First-principles data

Formula & Symmetry & Functional & Volume [Å³ per atom] \\
\hline
tetragonal SrInP & No. 129 & r2SCAN & 29.1 \\
tetragonal Mg$_{3}$Sc$_{4}$Al & No. 123 & PBEsol & 21.6 \\
tetragonal Co$_{2}$MgAl & No. 139 & SevenNet-l3i5 (machine-learned potential) & 12.3 \\
orthorhombic RhCoCuAl$_{3}$ & No. 38 & PET-OMat-S (machine-learned potential) & 12.9 \\
monoclinic SrAgO$_{2}$ & No. 12 & PBEsol & 15.2 \\
cubic ScIrBi & No. 216 & r2SCAN & 22.3 \\
tetragonal Y$_{4}$N$_{3}$ & No. 139 & r2SCAN & 17.0 \\
Mg5AgIn4 & P4/mmm & r2SCAN & 21.8 \\
monoclinic Mo$_{5}$Al & No. 12 & OFR2 & 15.3 \\
orthorhombic Li$_{2}$ZrCoCu$_{2}$Al$_{3}$ & No. 38 & HISS+SOC & 14.6 \\
orthorhombic CuNiAl$_{3}$ & No. 63 & MACE-MPA-0 (machine-learned potential) & 13.5 \\
orthorhombic BaIrO$_{2}$ & No. 63 & vdW-DF-cx & 17.1 \\
TaIrGe & P-43m & r2SCAN & 18.7 \\
monoclinic MoInO$_{4}$ & No. 15 & r2SCAN & 11.6 \\
monoclinic TiPt$_{3}$CuAg & No. 6 & r2SCAN+SOC & 14.8 \\
triclinic Ga$_{2}$AlIn$_{3}$N$_{6}$ & No. 1 & PBEsol & 13.1 \\